First-principles data

| crystal | case | method | remark | energy of mixing from SnS2 and SnSe2 as such sheets [meV/atom] |
|---|---|---|---|---|
| Sn2Se3S | sheet | LDA (VWN) | doubtful: it includes the strain energy of another functional's geometry | 4.325 |